DFT results

Q: What does r²SCAN+rVV10 give for a film of Pt (001) on NiSi (011) (remark: this method failed its lab check)?
A: The work of interfacial separation per unit area is 4.37 J/m², the effective work of adhesion min(W_sep, 2γ_metal) is 4.37 J/m² and the wetting angle is 42 deg.